Task: estimate the r²SCAN+D3(BJ) result for SrCaGaSbO₆ (space group I4̄, #82) (remark: doubtful: the cell and its end members may not have kept one structure).
Answer: E_mix (ref. Sr₂GaSbO₆ and Ca₂GaSbO₆, both I4/m) 5.103 meV/atom